We ran r²SCAN on tetragonal MgAu5As (magnesium gold arsenide) (space group P4/mmm, tetragonal) and found that its electronic density of states near the Fermi level (within about 0.4 eV) is 0.353 states/eV per atom.
We ran r²SCAN on Al substituting for Ge in Cr4InGeC2 (space group P-6m2) (1 in 4) (remark: doubtful) and found that its electronic density of states near the Fermi level (within about 0.4 eV) is 0.514 states/eV per atom, its spin polarization near the Fermi level is 16.16 % and its maximum site-projected spin moment is 2.032 μB.
When hcp silver (space group P6_3/mmc, hexagonal) is calculated with TM, the electronic density of states near the Fermi level (within about 0.4 eV) is 0.283 states/eV per atom.
When neutral antisite Pd on the Bi sublattice (Pd_Bi) (site 3 of 3) in tetragonal Sr2Pd3AgBi4 intermetallic (space group P-4m2, tetragonal) (supercell of 30 atoms) is calculated with r²SCAN+D3(BJ)-ATM+SOC, the electronic density of states near the Fermi level (within about 0.4 eV) is 0.478 states/eV per atom.